Calculated properties

We ran vdW-DF-C09 on Sr2RuSnO6 (I4/m) (+2.4% uniaxial strain along [100]) (remark: not the ground state) and found that its N(E) within ~0.2 eV of E_F is 0.410 states/eV per atom, its DOS spin polarization near E_F is -98.72 % and its largest single-site spin moment (m_max) is 1.352 Bohr magnetons.

We ran DFT (r2SCAN) on TaMo2 (P-3m1) and found that its atomic volume is 16 Å^3/atom.

We ran MACE-MPA-0 (machine-learned potential) on La4Mn3FeSi4 (Pmm2) and found that its formation energy per atom is -0.6 eV per atom.

We ran DFT (PBEsol) on PdNi6Al (P4/mmm) (-1.6% biaxial strain in the (001) plane) and found that its atomic volume is 11 Å^3/atom.